Simulation summary

Formula	Case	Method	Shortest O-Cu bond length between adsorbate and surface [angstrom]
ethanoic acid adsorbed on an uncovered copper (100) surface	non-dissociative adsorption, θ = 0.99 nm⁻²	vdW-DF2	2.23